First-principles data

| Crystal | Symmetry | Case | Method | Remark | Result |
|---|---|---|---|---|---|
| CdZn3Se4 | I-42m | - | r²SCAN | - | optical dielectric constant calculated with r2SCAN 6.44 |
| O7SbY3 | Cmcm | - | r²SCAN | - | formation energy -3.2 eV per atom |
| B2LuRu | Pnma | - | r²SCAN | - | calculated density 10.42 g/cm3; energy relative to competing phases -13 meV/atom; cohesive energy (E_coh) 6.46 eV per atom; electronic DOS g(E_F) 0.58 per eV per atom |
| ordered AgGaSe0.5S1.5 | C2 | chromium on the gallium site | r2SCAN, against HSE06's band edges | - | depth of the donor charge transition level from the CBM 1.34 eV; acceptor energy level E_A measured from the top of the valence band 1.57 eV; energy separation between the deepest defect level and the nearest band edge 0.69 eV |
| aluminum monoselenide | R3m | - | r²SCAN | - | calculated lowest direct bandgap 2.76 eV |
| (130)-oriented CaCuMg3 surface | Cmmm | - | r²SCAN | - | surface energy per unit area 0.8 J/m^2 |
| Ca2Ge3O8 | C2/m | - | r2SCAN, without spin-orbit coupling, over all directions | - | conduction-band effective mass 0.40 m_e |
| Cu9O48Ta16 | Fmmm | - | r²SCAN | - | bulk modulus 202 GPa |
| GeInSe | R-3m | - | r2SCAN+rVV10 | - | ionisation energy of a hydrogen-like donor 6.2 meV; effective Bohr radius of a hydrogenic donor 101.6 Å; effective static dielectric constant seen by a point charge 11.4 |
| TaTi35 | P-6m2 | spin-restricted | r²SCAN | - | calculated band gap 0.0 eV |
| (100)-oriented ordered Ba0.75Sr0.25ZrO3 surface | I4/mmm | - | HSE06, as a correction to r2SCAN+rVV10 | from the mean of two faces 1.5 eV apart | IP_HSE06 5.44 eV; HSE06 electron affinity 0.72 eV |
| (201)-oriented As2NiZr3 surface | Pnma | spin-restricted | r²SCAN | - | surface energy per unit area 1.6 J/m^2 |